Computed values

Task: estimate the r2SCAN meta-GGA result for TaN in P-6m2, hexagonal (WC structure, strained along the (10-10) normal, in-plane lattice vectors fixed).
Answer: lowest normal-mode frequency of a small supercell at tensile strain ε = 18% (centre-of-mass translations omitted, negative for an unstable mode) 1.21 THz

Q: What does DFT-LDA give for La/F co-substituted anatase TiO$_2$ with 1 La on the Ti sublattice and 1 F on the O sublattice per 8 f.u. (energetically most favorable arrangement found, no external stress, Cm space group, axes of the anatase parent cell with a ≤ b) (remark: not checked against measurements; functionals give different space groups; the cell is polar, so this may be a frozen ferroelectric's response; includes local shifts around the defects)?
A: The P$_{ionic}$ from formal oxidation states is 7.7 μC/cm2.

Q: What does PBEsol on HSE06 geometries give for the model's 6 Ge atoms bonded to two Ge and two O in the Ge in a stack of nitrided GeO2 on Ge(001) (remark: atoms' shifts narrowly missed their lab check; one small model of the interface)?
A: The site-averaged Ge 2p XPS binding energy shift from the mean peak position inside the Ge (initial-state approximation) is 0.10 eV, the minimum initial-state Ge 2p core-level shift relative to the mean line inside the Ge is -0.03 eV and the highest initial-state Ge 2p XPS chemical shift from the mean peak position inside the germanium is 0.18 eV.

Q: What does HSE06 hybrid DFT give for YMgTl in P-62m, hexagonal (crystal structure from r2SCAN)?
A: The Sharvin conductance per unit area through the (0001) plane is 0.0872 ×10¹⁵ S/m², the Sharvin conductance per unit area through the (10-10) plane is 0.0444 ×10¹⁵ S/m², the Sharvin conductance per unit area through the (11-20) plane is 0.0438 ×10¹⁵ S/m² and the Sharvin conductance per unit area through the (10-11) plane is 0.0777 ×10¹⁵ S/m².

Task: estimate the r2SCAN+rVV10 result for the band of the antisymmetric Si-H stretch of SiH3 bonded to Ge (2 modes per cell) at the reacting site after the step Si2H6(g) → SiH3* + SiH3* (at the two atoms of one dimer (bare Si and bare Ge)) on otherwise H-covered Si(001)-2×1 (2.4 nm² cell) (remark: the product may have lower forms).
Answer: average length of the bonds undergoing the stretching vibration 1.484 angstrom and longitudinal interatomic force constant (Cartesian IFC) of the bond 16.7 eV/Å²

Task: estimate the rev-vdW-DF2 result for XeF$_2$ on the bare rhodium (111) surface (coverage 1.01 per nm², reacted: split into Xe (on Rh) and 2 × F (on Rh), 2 Xe-F bonds opened) (remark: the same calculation in r2SCAN+rVV10 missed its lab check).
Answer: energy of reactive adsorption from the gas phase, negative for exothermic adsorption -3.92 eV

Q: What does ωB97M-V//r2SCAN+rVV10 with a CCSD(T) cluster correction give for the reaction O-SiH(NMe2)2* + H2O2 → O-Si(NMe2)2(OH)* + H2O (oxidant's insertion; following O-H* + SiH(NMe2)3 → O-SiH(NMe2)2* + HNMe2; the grafted Si is bonded to one O of the surface) on alpha-cristobalite SiO$_2$ (101) surface, single silanol coverage 4.9 /nm² (1.63 nm² supercell) (remark: not checked against measurements)?
A: The adsorption energy prior to reaction, negative for binding is -0.74 eV, the energy of the separated products relative to the separated reactants is -4.77 eV, the E$_{rxn}$ with the gaseous product still adsorbed, relative to the separated reactants is -5.44 eV and the desorption energy of the volatile product is 0.67 eV.

Q: What does r2SCAN+rVV10 with HSE06 band edges give for a phosphorus interstitial defect (P$_{i}$) in 2H-MoSe$_2$ in P6$_3$/mmc, hexagonal (growth conditions chosen to minimise the dopant's formation energy, P chemical potential -0.01 eV referenced to the element) (remark: a lower state may be missing; not checked against measurements)?
A: The charge-state -1 formation energy (E$_F$ at the VB maximum) is 3.17 eV and the midgap formation energy is 2.47 eV.

Task: estimate the ωB97M-V//ωB97X-D3(BJ) result for e + WF$_4$Cl → F + WF$_3$Cl+ + 2e (dissociative ionization, gas phase) (remark: not checked against measurements).
Answer: 0 K thermochemical threshold energy 13.41 eV

Task: estimate the PBEsol ΔSCF on r2SCAN+rVV10 geometries result for a C atom (bonded to H and 2 C; one of 5 alike) of intact adsorbed aniline on clean Al(111) (surface coverage 0.91 nm⁻²) (remark: its lab check passed, but had no case like this).
Answer: carbon 1s electron binding energy below the Fermi level after calibration against a single experimental peak 284.82 eV

Task: estimate the rev-vdW-DF2//r2SCAN+rVV10 result for the reaction O(surface) + F2(g) → 2 F(surface) + 1/2 O2(g) on rearranged form of fluorinated β-Ga2O3(010), with terminal F and bridging F, after replacing 0.7 O per nm² by 2 F each (1.37 nm² supercell) (remark: not checked against measurements).
Answer: coverage-averaged reaction energy, 0 → this coverage -3.53 eV

Task: estimate the B2GP-PLYP-D3(BJ)//ωB97X-D3(BJ) result for the ion-pair process e⁻ + FeH$_2$(CO)$_2$ → [FeH$_2$(CO)]⁻ + [CO]⁺ + e⁻ (gas phase) (remark: not checked against measurements; spin-contaminated).
Answer: 0 K thermochemical threshold energy 14.30 eV

Q: What does DFT (PBEsol) give for monoclinic (P21/c) Hf0.5Zr0.5O2 with Ba on 3.12% of the cation sites and compensating vacancies on 1.56% of the O sites (clamped to the polar phase's (111) plane at -1% biaxial strain, in its own lowest orientation, one quasi-random Zr16Hf15BaO63 cell) (remark: not checked against measurements; the monoclinic phase is strongly distorted)?
A: The min(a$_{pc}$, b$_{pc}$, c$_{pc}$) is 5.080 angstrom, the intermediate axis length of the pseudocubic unit cell is 5.161 angstrom and the pseudocubic long-axis length is 5.379 angstrom.

Task: estimate the r2SCAN (VASP) result for Sc on Ga's site at the intrinsic stacking fault on (111) in GaAs in F-43m (charge 0, relative to its site in the bulk) (remark: not checked against measurements).
Answer: E$_{seg}$ (hexagonal stacking, 0.4 Å from the fault midplane toward the cation face) -0.123 eV, site energy at 2.9 Å from the fault center toward the anion face (hexagonal stacking) -0.066 eV, E$_{seg}$ (cubic stacking, 3.7 Å from the fault midplane toward the cation face) -0.065 eV and E$_{seg}$ (cubic stacking, 10.2 Å from the fault midplane toward the cation face) -0.001 eV

Q: What does r2SCAN+rVV10 give for initially bare Si0.5Ge0.5(100), with buckled dimers (p(2×2)), after adsorbing 6.5 Br per nm² (1.23 nm² supercell) (remark: one random arrangement of the alloy; this method missed its lab check on level shifts)?
A: The ΔE$_{vac}$ vs. the unmodified surface (referenced to the potential deep in the slab) is 0.75 eV.

Q: What does optB88-vdW//r2SCAN+rVV10 give for a full inhibitor layer of HCOOH (bound by HCOOH → CHO2* + ½ H2) on bare Mo(110) (1.54 nm² cell, 7.2 molecules per nm²) (remark: r2SCAN+rVV10 missed its lab check on layers' densities and losses; the full layer is bonded otherwise than a lone molecule)?
A: The mean ΔE$_{rxn}$ per molecule is -2.16 eV and the reaction energy for re-adsorption of the most weakly bound molecule is -2.11 eV.